amorphous Ga-Zn-O with Ga:Zn = 2:1, mean spectrum of 8 random O atoms, pristine structure from quench run 8, 1 eV line broadening, absolute energy scale set by the measured peak of ZnO
functional: LAK with a full core hole on r2SCAN geometries
remark: such values missed their lab check; a learned potential made the glass
O K-edge XANES onset energy at σ = 0.25 Mb: 532.51 eV
O K-edge absorption centroid position in the 528–548 eV window: 538.71 eV
energy of the absorption maximum in the single-peaked O K-edge spectrum: 534.9 eV

Be/Si co-doped rocksalt AlN with 16.7% Be and 16.7% Si on the cation sites, zero stress, one Al₃₂Be₈Si₈N₄₈ special quasirandom structure (SQS)
functional: r2SCAN+rVV10
effective coordination of N atoms: 5.5
average bond length l_av of N: 1.961 angstrom

nitrided SiO₂ film on the polar 4H-SiC surfaces, O vacancy with added 2 H (charge 0; 1.3 Å into the amorphous SiO2 from the interface at the Si face (0001) of 4H-SiC; nearest its centre are Si at 1.4 Å, H at 1.6 Å and O at 1.7 Å) in a stack
functional: PBEsol on HSE06 geometries
remark: atoms' shifts narrowly missed their lab check; one small model of the interface
defect-induced initial-state ΔE_B(O 1s) for one atom at a distance of 4.2 Å from the defect center: -0.01 eV
defect-induced initial-state ΔE_B(O 1s) for one atom at a distance of 4.5 Å from the defect center: 0.04 eV
defect-induced initial-state ΔE_B(N 1s) for one atom at a distance of 4.7 Å from the defect center: 0.03 eV
defect-induced initial-state ΔE_B(Si 2p) for one atom at a distance of 5.4 Å from the defect center: 0.01 eV
defect-induced initial-state ΔE_B(O 1s) for one atom at a distance of 5.4 Å from the defect center: 0.03 eV
defect-induced initial-state ΔE_B(O 1s) for one atom at a distance of 5.6 Å from the defect center: 0.03 eV

MoCp2Cl2 adsorbed on Mo(110) precovered with 3.4 C2H5 per nm², lateral cell area: 1.75 nm²
functional: rev-vdW-DF2
remark: an adsorbed state may be short-lived; it may split as it lands
longest Mo-Cl bond length in the adsorbate: 2.52 angstrom

Co(CO)₃(NO)* → Co(CO)₂(NO)* + CO* on the (100) face of CoSi, Co/Si-terminated, with 4.3 I nm⁻² preadsorbed, lateral cell area: 1.17 nm²
functional: r2SCAN+rVV10//rev-vdW-DF2
remark: the same calculation in rev-vdW-DF2 missed its lab check on clean surfaces' barriers; the barrier may be far too high, as the top wasn't joined to the reactant; any barrier to entering the layer is left out; no saddle, as the path falls straight to the products; the slab's lower magnetic state isn't used
apparent activation energy along the proposed path, relative to the reactant in the gas phase: -1.51 eV

monoclinic (P21/c) ZrO2 with Ba on 6.25% of the cation sites and Nb on 12.5% of the cation sites, stress-free, one quasi-random Zr26Nb4Ba2O64 cell
functional: r2SCAN+rVV10
effective coordination of O atoms: 3.2
average bond length l_av of O: 2.127 angstrom

a 3-atom Re cluster on bare tetragonal W2N(001), of the β-Mo2N type, lowest form found, including any reaction with the surface
functional: r2SCAN+rVV10
remark: this method missed its lab check; it reacts with the surface, and a lower structure may well be missing; the program warned about an electronic state; the slab's magnetism may be an artefact; the surface is metastable, as it has a lower form
energy released per atom when isolated adatoms aggregate into the cluster (positive if exothermic): 0.09 eV
energy per atom above the bulk-metal reference: 0.49 eV
mean adsorption energy per atom relative to free atoms (positive = exothermic): 7.47 eV

AlCl₃ on η2-CuAl(001) with mixed Al/Cu termination (cell axes ordered b < c < a)
functional: rev-vdW-DF2
remark: this method missed its lab check
surface binding energy of the adsorbate, E_b (negative if bound): -2.21 eV
formation energy with Al(s), HCl(g) and H₂(g) as reference states: -5.22 eV

monolayer MoSe₂ with an adsorbed Mg_4 cluster, adsorbed without reacting with the surface
functional: rev-vdW-DF2
remark: the same calculation in r2SCAN+rVV10 missed its lab check; a larger cell may hold a lower, longer shape
heaped or upright minus flat-lying energy difference: 0.18 eV

N at the Σ3 (111)[1-10] symmetric tilt grain boundary in bcc Ta, most stable site, one solute atom per 0.76 nm²
functional: r²SCAN
shortest N-Ta distance from the solute: 2.10 angstrom
Voronoi cell volume of the N solute: 10.3 Å3

anatase TiO₂, substitutional Y on the Ti site next to substitutional Y on the Ti site, q = -1, S = 1/2, approximately C1 symmetry
functional: PBEsol on HSE06 geometries
net unpaired spin on all oxygen atoms combined: 1.04 electrons
net unpaired spin on all titanium atoms combined: -0.04 electrons
net unpaired spin on all yttrium atoms combined: 0.00 electrons

the reaction Si2Cl6* → SiCl2SiCl3* + Cl* on Si-terminated NiSi2(111) precovered with 7.8 Cl per nm², 1.15 nm² cell
functional: harmonic transition-state theory on RPBE//rev-vdW-DF2
remark: the surface itself rearranges; the layer rearranges into a higher form than its reference, and a lower one may exist; the saddle is mainly another motion than the bond's breaking; may be too fast, as any rise to the separated fragments isn't counted; the reactant is unbound in this method, so this means little
base-10 logarithm of the forward reaction rate constant in s⁻¹ at 200 °C: -34.7
base-10 logarithm of the forward reaction rate constant in s⁻¹ at 300 °C: -26.5
base-10 logarithm of the forward reaction rate constant in s⁻¹ at 400 °C: -20.7

(100)-oriented AlN surface (F4̄3m), 19.7 Å thick slab, stepped cleavage, 6.18 × 6.18 Å surface cell, Al atom 1.66 Å below the topmost atom
functional: r²SCAN
remark: may depend on the slab's thickness
Bader charge: 2.41 e
shortest Al-N interatomic distance: 1.802 angstrom

unpassivated diamond (100) 2×1 with symmetric dimers, surface C atom (bonded to 3 C, and to C of the adsorbate; 0.1 Å above the adsorbate-free surface's top heavy atom; one of 4 alike) beside intact adsorbed pyridine, at a coverage of 0.99/nm²
functional: HSE06 ΔSCF on r2SCAN+rVV10 geometries
C 1s core ionization energy (relative to the vacuum level of the surface with no adsorbate, calibrated using one experimental peak): 290.39 eV
ΔE_B(C 1s) relative to the substrate line: -0.61 eV

amorphous InGaZnO_x (In/Ga/Zn molar ratio 10/1/1), In atom (neighbours O at 2.11, 2.13, 2.16 and 2.22 Å; nearest metal In at 3.13 Å; 1.75 Å from the defect) with the most spin in its sphere at an O vacancy (charge +1; the missing O was bonded to 2 In and 1 Ga; nearest metals In at 1.8 Å, In at 2.2 Å, Ga at 2.8 Å, In at 3.2 Å and In at 3.5 Å)
functional: LAK on r2SCAN geometries
remark: a learned potential made the glass; it may ionize in a larger cell; this form is never the stable one in HSE06
s-like net spin within the atom's PAW radius: 0.150 electrons
p component of the local spin magnetization in the PAW sphere: 0.095 electrons
d contribution to the atomic spin moment inside the PAW sphere: -0.001 electrons

amorphous Ga-Zn-O with Ga:Zn = 1:1, metal with a share of the trapped electrons at an O vacancy (charge 0)
functional: LAK ΔSCF on r2SCAN geometries
remark: not checked against measurements; a learned potential made the glass; some sites include a lasting rearrangement of the glass
Ga 2p BE shift vs. the defect-free film's Ga mean (average of 38 Ga sites): -0.31 eV
ΔE_B(Ga 2p) relative to the Ga average in the defect-free film (minimum of 38 Ga sites): -1.00 eV
Ga 2p chemical shift with respect to the average Ga 2p binding energy in the defect-free film, highest of 38 sites where that atom is gallium: 0.18 eV
Ga 2p ΔBE spread (1σ over the 38 selected sites that are Ga): 0.27 eV
Zn 2p BE shift vs. the defect-free film's Zn mean (average of 21 Zn sites): 0.13 eV
ΔE_B(Zn 2p) relative to the Zn average in the defect-free film (minimum of 21 Zn sites): -0.42 eV